| Compound | Space group | System | Functional | Result | experiment |
|---|---|---|---|---|---|
| MgYCuP2 | P3m1, No. 156 | - | DFT-r2SCAN | lattice parameter a 4.022 Å; c lattice constant 6.750 Å; mass density 4.191 g cm⁻³; average nearest-neighbor distance ⟨dNN⟩ 2.520 Å | - |
| CdHg4SSeTe3 | Cm | - | DFT-r2SCAN | lattice parameter a 23.36 Å; b 4.495 Å; c lattice constant 6.334 Å; mass density 7.306 g cm⁻³; average nearest-neighbor distance ⟨dNN⟩ 2.701 Å; angle β between the conventional lattice vectors a and c 105.7 deg | - |
| Cu2In | Cmcm, No. 63 | pressure: 4 GPa | DFT-r2SCAN | lattice parameter a 8.665 Å; b 4.632 Å; c lattice constant 4.305 Å; mass density 9.301 g cm⁻³; average nearest-neighbor distance ⟨dNN⟩ 2.564 Å; smallest first-neighbour distance of indium 2.664 Å | - |
| TaAl3 | P4/mmm, No. 123 | - | DFT-r2SCAN | lattice parameter a 2.783 Å; c lattice constant 8.479 Å; mass density 6.622 g cm⁻³; average nearest-neighbor distance ⟨dNN⟩ 2.783 Å | TaAl3 (I4/mmm): density 7.02 g/cm³ (298 K) |